Compound & Case & Functional & Remark & Result \\
\hline
clean NiAl(110) & reaction MoO2Cl2 → MoOCl2* + O* at a full inhibitor layer of butanethiol (bound by BuSH → C4H9S* + ½ H2; 6.5 per nm²), surface cell area 0.92 nm² & r²SCAN+rVV10 & not checked against measurements; includes a rearrangement of the surface; the inhibitors move aside, over an unknown barrier & reaction energy (from the separated reactants to the adsorbed products) -0.50 eV \\
bare Cu(111) & reaction C8H18O3P* + H2 → OctPO3H2 + H* at a full inhibitor layer of octylphosphonic acid (bound by OctPO3H2 → PC8H18O3* + ½ H2; 5.4 per nm²), 1.48 nm² cell & optB88-vdW//r²SCAN+rVV10 & r2SCAN+rVV10 missed its lab check on layers' densities and losses & reaction energy (from the separated reactants to the adsorbed products) 0.45 eV \\
hydroxylated wurtzite ZnO(0001), with 5.6 bridging OH per nm² & reaction [C6H6N]* + MoO2Cl2 → Cl* + [C6H6N]MoO2Cl at a full inhibitor layer of aniline (bound by aniline + OH* → C6H6N* + H2O; 4.9 per nm²), 1.44 nm² cell & HSE06-D3(BJ)//r²SCAN+rVV10 & not checked against measurements; other bonds change too; the polar slab has an unscreened field & reaction energy (from the separated reactants to the separated products) -0.67 eV \\
amorphous TiO2 surface with 4.1 OH per nm², after Ru(cymene)(chd) adsorption via H transfer from O-H* to chd, giving O-Ru(cymene)(chd·H)* & reaction Ru(cymene)(chd·H)* + H2 → RuH(cymene)* + chd·H2, surface cell area 1.46 nm² & optB88-vdW//r²SCAN+rVV10 & not checked against measurements; one patch of a glass that a learned potential made & reaction energy (from the separated reactants to the adsorbed products) 0.30 eV; reaction energy (from the separated reactants to the separated products) 1.32 eV; reaction energy (from the separated reactants to the separated products, with the surface annealed) 1.20 eV; desorption energy of the gaseous product 1.02 eV \\